trigonal Mg4 O8 Si1 Sn1 in P3m1, no. 156, +1% uniaxial strain along [0001] by DFT-PBEsol -> hole mass (harmonic mean over directions) 3.502 m_e, energy relative to the unstrained cell 0.872 meV/atom, uniaxial stress, positive in tension 2.707 GPa
trigonal O2 Sn1 in P3221, no. 154 by WC (remark: doubtful) -> hole mass (harmonic mean over directions) 3.873 m_e
monoclinic O2 Sn1 Zn1 in Cm, no. 8 by PBE+D3(BJ) -> hole mass (harmonic mean over directions) 0.356 m_e
GaBN2 in R3m by MS2 -> hole mass (harmonic mean over directions) 0.549 m_e
natrite (Na2CO3), +0.75% biaxial strain in the (001) plane by DFT-PBEsol (remark: doubtful) -> hole mass (harmonic mean over directions) 3.008 m_e
LaTlSSe in R3m by DFT-PBE -> hole mass (harmonic mean over directions) 0.412 m_e
trigonal C2 K2 Pt1 in P-3m1, no. 164, +2% biaxial strain in the (0001) plane by GLLB-SC (remark: doubtful: the differences between the cells may be largely numerical noise or rounding) -> hole mass (harmonic mean over directions) 0.570 m_e
tetragonal Al1 As2 Ga2 P1 in I-4m2, no. 119 by PBEsol+D3(BJ) -> hole mass (harmonic mean over directions) 0.182 m_e
hexagonal Ga1 In1 Lu2 O6 in P-6m2, no. 187 by rSCAN -> hole mass (harmonic mean over directions) 1.208 m_e
trigonal Bi3 Ge1 Sc1 Te7 in P3m1, no. 156 by r2SCAN+rVV10 -> hole mass (harmonic mean over directions) 0.285 m_e
ZrGeSi2O8 in C2/m by GLLB-SC -> hole mass (harmonic mean over directions) 1.848 m_e
Zn2SeTe in P3m1 by LDA (VWN) -> hole mass (harmonic mean over directions) 0.175 m_e
orthorhombic O5 Sb1 Ta1 in Pmma, no. 51 by DFT-r2SCAN -> hole mass (harmonic mean over directions) 2.181 m_e
MgCdZn4O6 in Cm, -0.8% uniaxial strain along [010] by PBE+D3(BJ) -> hole mass (harmonic mean over directions) 0.470 m_e
cubic Cs1 F6 K1 Pd1 in F-43m, no. 216 by DFT (LDA) (remark: doubtful) -> hole mass (harmonic mean over directions) 4.211 m_e
O1 Zn1, -1% uniaxial strain along [1-100] by PBE+U -> hole mass (harmonic mean over directions) 0.605 m_e; vs experiment: unstrained O1 Zn1 (P63mc): hole mass 0.59 m_e (overall value)
trigonal O2 Ti1 in P3121, no. 152 by AM05 (remark: doubtful) -> hole mass (harmonic mean over directions) 1.663 m_e; vs experiment: O2 Ti1 (anatase, I41/amd): hole mass 0.8 m_e (298 K)
orthorhombic As2 B5 P2 Sb1 in Imm2, no. 44 by DFT (LDA) -> hole mass (harmonic mean over directions) 0.265 m_e
monoclinic Ge4 Si1 Sn1 in P21, no. 4 by DFT-r2SCAN (remark: doubtful: the gap is so narrow that the bands may be inverted) -> hole mass (harmonic mean over directions) 0.082 m_e
hexagonal B2 N1 P1 in P-6m2, no. 187 by vdW-DF (remark: doubtful: the gap is so narrow that the bands may be inverted) -> hole mass (harmonic mean over directions) 0.159 m_e
tetragonal K3 Nb1 O9 Ta2 in P4/mmm, no. 123, +6.75% shear strain between [100] and [001] by DFT-PBE (remark: doubtful) -> hole mass (harmonic mean over directions) 1.473 m_e
Rh2O3(III)-type In2O3, +0.75% shear strain between [100] and [001] by DFT-r2SCAN -> hole mass (harmonic mean over directions) 2.180 m_e, energy relative to the unstrained cell 0.177 meV/atom, shear stress 0.601 GPa
trigonal Mo3 S3 Se5 W1 in P3m1, no. 156, +1.5% shear strain between [0001] and [1-100] by DFT-PBE (remark: doubtful: the gap is so narrow that the bands may be inverted) -> hole mass (harmonic mean over directions) 1.123 m_e
trigonal Hf4 S7 Se1 in P3m1, no. 156, -1.5% biaxial strain in the (0001) plane by revPBE -> hole mass (harmonic mean over directions) 0.335 m_e
Hf2PtNiGe2 in P-4m2 by r2SCAN+rVV10 -> hole mass (harmonic mean over directions) 0.399 m_e
CsO in Immm, +2% uniaxial strain along [001] by DFT-PBE -> hole mass (harmonic mean over directions) 2.028 m_e
In2GeSiO7 in Cm by PBEsol+D3(BJ) (remark: doubtful) -> hole mass (harmonic mean over directions) 1.622 m_e
trigonal Al4 S1 Se3 in P3m1, no. 156 by PBE+D3(BJ) -> hole mass (harmonic mean over directions) 0.459 m_e, shear modulus (Hill average) 18.95 GPa, Young's modulus (Hill average) 47.35 GPa, elastic constant C11 97.25 GPa, elastic constant C12 26.42 GPa
orthorhombic O4 Si1 Ti1 in Pnc2, no. 30 by DFT-PBE -> hole mass (harmonic mean over directions) 1.476 m_e, shear modulus (Hill average) 112.5 GPa, Young's modulus (Hill average) 292.7 GPa
ilmenite-type LiAsO3 by DFT-r2SCAN (remark: doubtful) -> hole mass (harmonic mean over directions) 3.026 m_e
TiSiC2 in P63mc, -1% biaxial strain in the (0001) plane by DFT-PBEsol -> hole mass (harmonic mean over directions) 0.492 m_e, energy relative to the unstrained cell 2.491 meV/atom, mean in-plane stress, positive in tension -3.455 GPa
monoclinic Ga4 O8 Si1 in C2/m, no. 12, at 1.5 GPa by DFT-PBEsol (remark: doubtful) -> hole mass (harmonic mean over directions) 3.966 m_e